InGaZnO$_4$ (amorphous), O atom (bonded to 1 In and 2 Ga; 2.99 Å from the defect) at an O vacancy holding one H (charge -1; as H on metal; the missing O was bonded to 2 Ga and 1 Zn; nearest metals Ga at 1.9 Å, Zn at 2.5 Å, Ga at 2.9 Å, Ga at 3.1 Å and In at 3.6 Å) / r2SCAN meta-GGA (remark: such values missed their lab check; a learned potential made the glass; metals trap two of the electrons, and in HSE06 such forms are almost never as stable as charge +1; includes a lasting rearrangement of the glass) / quadrupole coupling C_Q of ¹⁷O 3.79 MHz / field-gradient asymmetry η 0.14